Calculated properties

HISS run on an O vacancy near the interface of amorphous SiO2 on amorphous InGaZnO4, 0.3 Å into the amorphous SiO2 from interface 1, total charge +2, reaction: H in the O vacancy + H on a nearby anion → the vacancy + H2 (remark: one path at one site in one model; the H2 is bound to the site; not checked against measurements) finished: forward barrier = 2.05 eV
HISS run on an O vacancy near the interface of amorphous Al2O3 on amorphous InGa3Zn2O8, 1.9 Å into the amorphous Al2O3 from interface 2, total charge +1, reaction: H in the O vacancy → the vacancy + H on a nearby anion (remark: one path at one site in one model; more than one step, with one saddle converged; not checked against measurements) finished: forward barrier = 2.88 eV, reverse barrier = 0.89 eV
DFT (r2SCAN) run on Ge dangling bond backed by two Si and one Ge near the interface of SiO₂ on relaxed Si₀.₇₅Ge₀.₂₅(001), 1.4 Å into the Si0.75Ge0.25 from interface 1, total charge 0, reaction: Ge• + H2 → Ge-H + H (remark: one path at one site in one model; the released atom ends up bonded, not free; the reactants have a lower arrangement; the same calculation in HSE06 missed its lab check) finished: forward barrier = 1.27 eV, reaction energy (final less initial state) = 0.39 eV
DFT (r2SCAN) run on near-interface Si dangling bond with three N back-bonds at Si₃N₄ on both polar faces of Al₀.₂₅Ga₀.₇₅N, 5.1 Å into the amorphous Si3N4 from interface 2, the N face, (000-1), of Al0.25Ga0.75N against Si3N4, total charge 0, reaction: Si-H + HF → Si-F + H2 (remark: one path at one site in one model; not checked against measurements) finished: forward barrier = 1.68 eV, reverse barrier = 0.71 eV, reaction energy (final less initial state) = 0.98 eV
DFT (r2SCAN) run on a C dangling bond (backed by three C, a C on a Si site of the top layer) near the interface of SiO2 on the polar faces of 4H-SiC (model 4), 0.9 Å into the 4H-SiC from interface 1, the Si face, (0001), of 4H-SiC against SiO2, total charge 0, reaction: C• + H2 → C-H + H (remark: one path at one site in one model; the same calculation in HSE06 missed its lab check) finished: forward barrier = 0.56 eV, reverse barrier = 0.10 eV, reaction energy (final less initial state) = 0.46 eV
HISS run on regular O atom near the a-HfO₂/a-InGa₃Zn₂O₈ interface, 3.4 Å into the amorphous HfO2 from interface 1, total charge +1, reaction: O-H → H on another O, sought towards the channel's middle (remark: one path at one site in one model; an end point may not be fully relaxed; may include a change elsewhere in the stack; not checked against measurements) finished: forward barrier = 0.62 eV
DFT (r2SCAN) run on silicon dangling bond with two N neighbors and one O neighbor, near the interface between Si(001) and Si₄O₅N₂, 4.1 Å into the amorphous Si4O5N2 from interface 1, total charge 0, reaction: Si• + HF → Si-F + H (remark: one path at one site in one model; not checked against measurements) finished: forward barrier = 2.05 eV, reverse barrier = 1.56 eV, reaction energy (final less initial state) = 0.49 eV
DFT (r2SCAN) run on an O vacancy near the interface of amorphous HfO2 on amorphous InGaZnO4, 1.0 Å into the amorphous InGaZnO4 from interface 1, total charge 0, reaction: the O vacancy + H2 → 2 H on its cations (remark: one path at one site in one model; an end point may not be fully relaxed; not checked against measurements) finished: forward barrier = 0.95 eV, reverse barrier = 0.52 eV, reaction energy (final less initial state) = 0.43 eV
DFT (r2SCAN) run on Si_2O≡Si dangling bond near the Si(001)/SiO₂ interface, 1.2 Å into the Si from interface 1, total charge -1, reaction: Si-H → bare Si + H in a nearby bond (remark: one path at one site in one model; a carrier stays in the bands, so the reacting atoms have another charge; the same calculation in HSE06 missed its lab check) finished: forward barrier = 2.85 eV, reverse barrier = 0.53 eV, reaction energy (final less initial state) = 2.32 eV
DFT (r2SCAN) run on an O vacancy near the interface of HfSiO4 on Si(001), 0.4 Å into the amorphous HfSiO4 from interface 1, the upper (001) face of Si against HfSiO4, total charge +1, reaction: H in the O vacancy → the vacancy + H on a nearby anion (remark: one path at one site in one model; not checked against measurements) finished: forward barrier = 1.90 eV
hybrid DFT (HSE06) run on Si3≡Si• dangling bond near the Al₂O₃/Si(001) interface, 0.9 Å into the Si from interface 1, the upper (001) face of Si against Al2O3, total charge 0, reaction: Si• + H2 → Si-H + H (remark: one path at one site in one model; the bonds that change differ from those named; the released atom ends up bonded, not free; this method missed its lab check) finished: forward barrier = 0.94 eV, reverse barrier = 1.46 eV, reaction energy (final less initial state) = -0.51 eV
hybrid DFT (HSE06) run on a Ga dangling bond (backed by three N) near the interface of SiO2 on the polar faces of GaN, 0.7 Å into the GaN from interface 1, the Ga face, (0001), of GaN against SiO2, total charge 0, reaction: among the atoms of Ga• + HF, a step that breaks N-Ga, Ga-F and O-H and forms Ga-H, Ga-F and Ga-O (remark: one path at one site in one model; a more direct path may be much lower; more than one step, with one saddle converged; not checked against measurements) finished: forward barrier = 1.94 eV, reverse barrier = 0.57 eV
hybrid DFT (HSE06) run on Si dangling bond with two Ge back bonds and one Si back bond near the interface between a HfO₂/SiO₂ stack and Si₀.₇₅Ge₀.₂₅(001) strained to the Si lattice constant, 0.6 Å into the Si0.75Ge0.25 from interface 4, the lower (001) face of Si0.75Ge0.25 against SiO2, total charge 0, reaction: Si-H + NH3 → Si-NH2 + H2 (remark: one path at one site in one model; the bonds that change differ from those named; an end point may not be fully relaxed; more than one step, with one saddle converged; not checked against measurements) finished: forward barrier = 1.17 eV
HISS run on a regular In-O bond near the interface of amorphous HfO2 on amorphous In2O3, 0.5 Å into the amorphous In2O3 from interface 1, total charge 0, reaction: among the atoms of In-O + H2, a step that breaks In-O, In-O, In-O, In-O, In-O, In-O and H-H and forms In-O, In-O, In-O, In-H, In-H, In-O, In-O, In-O and O-H (remark: one path at one site in one model; a more direct path may be much lower; may include a change elsewhere in the stack; not checked against measurements) finished: forward barrier = 0.94 eV, reverse barrier = 1.88 eV
hybrid DFT (HSE06) run on dangling bond on an N atom bonded to two Si, near Si₃N₄/polar-GaN interfaces, 2.4 Å into the amorphous Si3N4 from interface 2, the N face, (000-1), of GaN against Si3N4, total charge 0, reaction: N• + H2 → N-H + H (remark: one path at one site in one model; the released atom ends up bonded, not free; not checked against measurements) finished: forward barrier = 0.94 eV
hybrid DFT (HSE06) run on V_O near the a-HfO₂/a-In₃GaZn₂O₈ interface, 1.4 Å into the amorphous HfO2 from interface 2, total charge 0, reaction: the O vacancy + H2 → 2 H on its cations (remark: one path at one site in one model; not checked against measurements) finished: forward barrier = 0.21 eV, reverse barrier = 1.31 eV, reaction energy (final less initial state) = -1.10 eV
r2SCAN+rVV10 run on an N dangling bond (backed by three Ga) near the interface of Al2O3 on Al0.25Ga0.75N(0001), 1.0 Å into the Al0.25Ga0.75N from interface 2, the N face, (000-1), of Al0.25Ga0.75N against Al2O3, total charge 0, reaction: N-H + H′2 → N-H′ + HH′ (remark: one path at one site in one model; not checked against measurements) finished: forward barrier = 1.91 eV, reverse barrier = 1.91 eV, reaction energy (final less initial state) = 0.00 eV
DFT (r2SCAN) run on twofold-coordinated N with a dangling bond (bonded to two Si) near the Si₂N₂O/Si(001) interface, 0.9 Å into the amorphous Si2N2O from interface 1, total charge 0, reaction: N• + H2 → N-H + H (remark: one path at one site in one model; the released atom ends up bonded, not free; an end point may not be fully relaxed; more than one step, with one saddle converged; the path dips below its start; not checked against measurements) finished: forward barrier = 1.05 eV
RPBE run on As dangling bond with mixed Al/Ga/In back bonds (one of each) near the As-terminated In₀.₅Ga₀.₅As(001)/Al₂O₃ interface, 1.1 Å into the In0.5Ga0.5As from interface 1, the upper As-terminated (001) face of In0.5Ga0.5As against Al2O3, total charge 0, reaction: among the atoms of As• + H2O, a step that breaks O-H and forms As-H (remark: one path at one site in one model; a more direct path may be much lower; may include a change elsewhere in the stack; not checked against measurements) finished: forward barrier = 0.32 eV
HISS run on regular O atom near the a-HfO₂/a-InGaZn₄O₇ interface, 3.1 Å into the amorphous HfO2 from interface 2, total charge +1, reaction: O-H → H on another O, sought towards the channel's middle (remark: one path at one site in one model; not checked against measurements) finished: forward barrier = 0.46 eV
RPBE run on regular Al-O bond near the interface of amorphous Al₂O₃ on bixbyite In₂O₃(001), 2.0 Å into the amorphous Al2O3 from interface 2, total charge 0, reaction: Al-O + H2 → Al-H + H-O (remark: one path at one site in one model; may include a change elsewhere in the stack; an end point may not be fully relaxed; the path dips below its start; not checked against measurements) finished: forward barrier = 0.23 eV, reaction energy (final less initial state) = -0.25 eV
hybrid DFT (HSE06) run on Ge dangling bond backed by two Si and one Ge near the interface of SiO₂ on relaxed Si₀.₂₅Ge₀.₇₅(001), 1.4 Å into the Si0.25Ge0.75 from interface 1, total charge +1, reaction: Ge-H + H on an anion → bare Ge + H2 (remark: one path at one site in one model; the reactants have a lower arrangement; this method missed its lab check) finished: forward barrier = 0.15 eV, reaction energy (final less initial state) = -0.27 eV
RPBE run on Si3≡Si• dangling bond near the HfO₂/Si(001) interface, 0.6 Å into the Si from interface 1, the upper (001) face of Si against HfO2, total charge 0, reaction: Si• + H2O → Si-OH + H (remark: one path at one site in one model; the released atom ends up bonded, not free; an end point may not be fully relaxed; more than one step, with one saddle converged; not checked against measurements) finished: forward barrier = 1.30 eV, reverse barrier = 1.23 eV
r2SCAN+rVV10 run on Ga dangling bond (two As and one O neighbours) near the interface of Al₂O₃ on Ga-terminated GaAs(001), 0.8 Å into the GaAs from interface 1, the upper cation-terminated (001) face of GaAs against Al2O3, total charge 0, reaction: Ga• + H2O → Ga-OH + H (remark: one path at one site in one model; the released atom ends up bonded, not free; an end point may not be fully relaxed; the path dips below its start; not checked against measurements) finished: forward barrier = 0.62 eV
DFT (r2SCAN) run on V_O near the a-ZrO₂/a-SiO₂ interface, 1.5 Å into the amorphous SiO2 from interface 1, total charge +1, reaction: H in the O vacancy → the vacancy + H on a nearby anion (remark: one path at one site in one model; may include a change elsewhere in the stack; not checked against measurements) finished: forward barrier = 2.51 eV, reverse barrier = 0.43 eV, reaction energy (final less initial state) = 2.08 eV
hybrid DFT (HSE06) run on V_O near the a-Al₂O₃/a-InGaZn₄O₇ interface, 0.7 Å into the amorphous Al2O3 from interface 1, total charge +1, reaction: H in the O vacancy → the vacancy + H on a nearby anion (remark: one path at one site in one model; not checked against measurements) finished: forward barrier = 1.75 eV
DFT (r2SCAN) run on regular Hf-O bond near the interface of monoclinic HfO2(001) on amorphous SiO2, 0.3 Å into the monoclinic HfO2 from interface 1, total charge 0, reaction: Hf-O + H2 → Hf-H + H-O (remark: one path at one site in one model; not checked against measurements) finished: forward barrier = 1.68 eV, reverse barrier = 0.54 eV, reaction energy (final less initial state) = 1.15 eV
DFT (r2SCAN) run on V_O near the a-ZrO₂/a-Al₂O₃ interface, 0.9 Å into the amorphous Al2O3 from interface 1, total charge +1, reaction: H in the O vacancy → the vacancy + H on a nearby anion (remark: one path at one site in one model; not checked against measurements) finished: forward barrier = 3.13 eV
HISS run on an O vacancy near the interface of Al2O3 on GaN(0001), 4.8 Å into the amorphous Al2O3 from interface 1, the Ga face, (0001), of GaN against Al2O3, total charge +1, reaction: H in the O vacancy → the vacancy + H on a nearby anion (remark: one path at one site in one model; not checked against measurements) finished: forward barrier = 2.32 eV, reverse barrier = 1.41 eV, reaction energy (final less initial state) = 0.91 eV
hybrid DFT (HSE06) run on Si dangling bond (Si₂Ge back-bonds) near the interface of SiO₂ with Si₀.₅Ge₀.₅(001) strained to the Si lattice, 0.8 Å into the Si0.5Ge0.5 from interface 2, total charge 0, reaction: Si• + H2 → Si-H + H (remark: one path at one site in one model; the released atom ends up bonded, not free; this method missed its lab check) finished: forward barrier = 1.05 eV